Simulation summary

- Pd5MnMg2 (space group Pbam, no. 55), (201) slab: r2SCAN (remark: on (201), S next to Mn and Pd, H to Pd, at a higher saddle than the lowest, with the bond at 1.62 Å) transition-state energy for splitting H2S in r2SCAN -0.327 eV